crystal & space group & case & functional & remark & result \\
\hline
AlN & - & hydrogen in an interstitial position neighboring aluminum-site scandium, charge +1, Cs symmetry, local vibrational mode: the 2nd highest of 3, a bend or wag of H across its bond to N & RPBE at r2SCAN's lattice & - & harmonic frequency ω 967 cm-1 \\
monoclinic HfO$_2$ & P2$_1$/c, monoclinic & hafnium-site silicon neighboring hafnium-site niobium, charge +1, C1 symmetry, local vibrational mode: the highest of 2, mainly a stretch of O-Si & RPBE at r2SCAN's lattice & its lab check passed, but had no case like this & harmonic frequency ω 929 cm-1 \\
Si & - & carbon in an interstitial position neighboring a substitutional gallium atom, charge 0, C2v symmetry, local vibrational mode: the 2nd highest of 2, mainly a stretch of Ga-C & RPBE at r2SCAN's lattice & - & harmonic mode frequency ω (64-site supercell, Brillouin zone sampled at one point) 627 cm-1 \\
β-Si3N4(0001) with 6.0 NH2 and 6.0 NH per nm² & - & band of the rock of CH3 bonded to N (the 3rd highest in wavenumber of 4 such; one mode per cell) at the reacting site after the step N-H* + SiMe2(NMe2)2 → N-SiMe2(NMe2)* + HNMe2, 1.5 nm² cell & rev-vdW-DF2 & such values missed their lab check in r2SCAN+rVV10; the product may have lower forms & harmonic frequency ω 1087 cm-1 \\